Computed values

Bi4 Cd1 Ga4 Te1 (R3m)
functional: DFT (r2SCAN)
remark: without LO-TO splitting
highest Γ-point phonon frequency: 192 cm⁻¹